Q: What does HSE06 give for a substitutional Pt impurity at the Al site in ordered Ga0.5Al0.5Sb [P-4m2] (alloy with ordered site occupancies)?
A: The dNN(Pt–Sb) at q = +1 is 2.57 Å, the Pt dopant offset from the lattice site at q = +1 is 0.16 Å, the dNN(Pt–Sb) at q = 0 is 2.57 Å, the Pt dopant offset from the lattice site at q = 0 is 0.14 Å, the dNN(Pt–Sb) at q = -1 is 2.57 Å and the Pt dopant offset from the lattice site at q = -1 is 0.08 Å.

Q: What does HSE06 on r2SCAN+rVV10 geometries give for perovskite-phase BaTiO3 with Nd occupying 3 of the Ba sites and Al occupying 3 of the Ti sites in 8 formula units (one quasi-random structure, cell and atomic positions fully optimized) (remark: not checked against measurements; the frozen 4f shell biases this method)?
A: The formation energy relative to 0.625 perovskite BaTiO3 + 0.375 perovskite NdAlO3 is 246.0 meV per formula unit.

Task: estimate the optB88-vdW//rev-vdW-DF2 result for SiHCl3* → SiHCl2* + Cl* on Co/Si-terminated CoSi(100) with 1.9 (EtCp) per nm² already adsorbed (simulation cell of 1.56 nm² in the surface plane) (remark: the same calculation in rev-vdW-DF2 missed its lab check on clean surfaces' barriers; any barrier to entering the layer is left out; DFT didn't follow the whole path).
Answer: apparent activation energy relative to the gas-phase reactant -0.49 eV

Q: What does HSE06 give for an interstitial O atom near the interface of Al2O3 with GaN(0001) (0.1 Å into the amorphous Al2O3 from interface 2, the N face, (000-1), of GaN against Al2O3, bonded to 3 Al at charge 0, bonded to 3 Al at charge -2) (remark: one site in one model; includes a wider rearrangement of the stack; the defect moves or rebonds away from this site; not converged with the cell's size; its depth differs with its charge; this method missed its lab check; includes rebonding)?
A: The ΔQ = (Σ mi ΔR_i²)^½ between charge states 0 and -2 is 19.0 amu^½ Å.

Task: estimate the r2SCAN result for cleavage fracture on (100) planes in BaZrO3 [Pm-3m] (cubic perovskite, interplanar spacing 2.10 Å at the cleavage plane, asymmetric termination with Zr+O on one face and Ba+O on the other).
Answer: unrelaxed E_sep (opening δ = 0.15 Å) 0.099 J/m², unrelaxed E_sep (opening δ = 0.3 Å) 0.322 J/m², unrelaxed E_sep (opening δ = 0.45 Å) 0.589 J/m², unrelaxed E_sep (opening δ = 0.6 Å) 0.861 J/m², unrelaxed E_sep (opening δ = 0.8 Å) 1.196 J/m² and unrelaxed E_sep (opening δ = 1.05 Å) 1.546 J/m²

Q: What does transition-state theory on HSE06-D3(BJ)//r2SCAN+rVV10 give for the reaction O-GaEt2* + NH2 → O-GaEt(CH2CH2)* + NH3 (hydrogen abstraction by a radical; following O-H* + GaEt3 → O-GaEt2* + C2H6; the grafted Ga is bonded to one O and one OH of the surface) on hydroxylated α-cristobalite SiO2(101) (single silanols, 4.9 OH/nm²) (periodic cell with a 1.63 nm² cross section) (remark: not checked against measurements; depends by tenths of an eV on whether the radical is hydrogen-bonded; depends on whether the radical takes a hydrogen bond)?
A: The log10 of the number of barrier crossings per second per free site from the gas at 1 Torr and 200 °C is 5.1, the log10 of the number of barrier crossings per second per free site from the gas at 1 Torr and 300 °C is 4.5, the log10 of the number of barrier crossings per second per free site from the gas at 1 Torr and 400 °C is 4.1, the log10 surface reaction rate constant (s⁻¹, from the adsorbed state, 100 °C) is 9.4, the log10 surface reaction rate constant (s⁻¹, from the adsorbed state, 200 °C) is 9.8 and the log10 surface reaction rate constant (s⁻¹, from the adsorbed state, 300 °C) is 10.1.

Task: estimate the B3LYP-D4/C-PCM with 12 explicit outer waters result for [Ti(C6H5O)(OH)(H2O)4]²⁺ in aqueous solution (octahedral, singlet, ligand bound by 1 phenolic O; ligand, in any protonation state: phenolate).
Answer: mean Ti–O(phenolic) bond length 1.815 Å, mean titanium–oxygen distance for coordinated OH⁻ 1.778 Å, ⟨r(Ti–OH2)⟩ 2.082 Å, no. of H-bonds donated to outer H₂O 9 and number of hydrogen bonds accepted from outer-sphere water molecules 1

Task: estimate the rev-vdW-DF2 result for SiCl4 on Si-terminated C54 TiSi2(111) with preadsorbed N(CH3)2 (3.7 nm⁻²) (simulation cell of 1.36 nm² in the surface plane).
Answer: net charge of the adsorbed species by Bader analysis -0.02 e, adsorption-induced work function shift Δφ 0.06 eV and highest adsorbate normal-mode frequency (harmonic approximation) 592 1/cm

Q: What does PBE0-D3(BJ) on r2SCAN+rVV10 geometries give for the reaction Si-C + CH3OH → Si-OCH3 + H-C of one molecule with one Si-C bond in amorphous Si40O40N18C10H14 cell representing SiOCN with 11 at.% H (at a typical Si–C linkage of 1.84 Å, target Si bonded to 1 O and 3 C, leaving C to 2 H and 2 Si, with Si–C–X angles of 105°, 109° and 114°) (remark: the same calculation in r2SCAN+rVV10 missed its lab check on reaction energies; the glass is a bond-switching model)?
A: The reaction energy relative to the gas-phase molecule and the pristine glass (negative = exothermic) is 0.68 eV.

Q: What does RPBE on r2SCAN geometries give for Pd migration by the vacancy mechanism in Ru2Al3 [I4/mmm] (on Ru's site, paired with a vacancy of Ru, rich limits set by the pure elements or spontaneous vacancies, ignoring other compounds) (remark: the same calculation in r2SCAN missed its lab check; an upper bound; diffusion in real samples may be far faster)?
A: The Ea for diffusion, equilibrium cv, Ru-rich is 5.24 eV and the Ea for diffusion, equilibrium cv, Al-rich is 3.56 eV.

Q: What does optB88-vdW//rev-vdW-DF2 give for atomic I adsorbed on Si-terminated tetragonal WSi2(112) precovered with 4.8 CH3 per nm² (1.24 nm² cell) (remark: the same calculation in rev-vdW-DF2 missed its lab check on clean surfaces; the surface itself rearranges)?
A: The adsorption energy, with more negative values meaning stronger binding is -1.75 eV and the shift in adsorption energy vs. the clean surface (positive if weaker) is 1.01 eV.

Task: estimate the r2SCAN+rVV10 result for the reaction O-H* + InEt2(hmds) → O-InEt2* + SiMe3(NHSiMe3) (first ligand exchange; hmds = bis(trimethylsilyl)amido) on bixbyite-structure In2O3(111) surface hydroxylated with 3.4 bridge-bonded OH per nm² (1.78 nm² slab cell).
Answer: In-O bond length of the newly formed bond in the product 2.10 Å